DFT results

Crystal & Space group & System & Method & Remark & Result \\
\hline
GaIn$_5$P$_4$Sb$_2$ & C222, no. 21 & - & PBEsol & - & atomic volume 27.2 Å3/atom \\
NbZrGe$_2$Sb$_2$ & P4mm, no. 99 & - & PET-OMat-S (machine-learned potential) & - & ΔH$_f$ -0.47 eV per atom \\
Os$_2$YP$_2$ & I4/mmm, no. 139 & - & PBEsol & - & ΔH$_f$ -0.83 eV per atom \\
Al2B3P4Sb & R3m & - & LDA & without LO-TO splitting & top zone-centre optical mode 768 cm⁻¹ \\
TiHfSi & P$\bar{6}$2m, no. 189 & - & GAM & - & DOS near E$_F$ (about ±0.2 eV) 0.409 states/eV per atom \\
GaIn$_2$Sb$_3$ & I$\bar{4}$m2, no. 119 & - & LDA & - & atomic volume 31.4 Å3/atom \\
Ga$_3$SbNAs$_3$ & Pmm2, no. 25 & constrained to the Ga$_3$AlNAs$_3$ lattice & HISS & - & DOS near E$_F$ (about ±0.2 eV) 0.308 states/eV per atom \\
Ag4Pd4Ge & I4/mmm & - & HISS & - & calculated band-gap energy 0.00 eV \\
InCuZnMgS$_4$ & I$\bar{4}$, no. 82 & - & r2SCAN+D3(BJ)-ATM & - & directional harmonic mean hole mass ⟨1/m$_h$*⟩⁻¹ 0.616 m₀; highest Gamma-point phonon wavenumber of the calculated cell 360.2 cm⁻¹; Mg$_2$CuInS$_4$–Zn$_2$CuInS$_4$ mixing energy (I$\bar{4}$2m endmembers as reference) 1.260 meV atom⁻¹ \\
Al$_3$As$_2$Sb & P3m1, no. 156 & - & LDA & - & lowest zone-center optical phonon frequency (negative if imaginary) 53.97 cm⁻¹ \\
B$_5$N$_3$PAs & Imm2, no. 44 & - & mBEEF & - & atomic volume 8.3 Å3/atom \\
LuAcSe$_3$ & Cmcm, no. 63 & - & PBEsol & - & lowest zone-center optical phonon frequency (negative if imaginary) 47.96 cm⁻¹ \\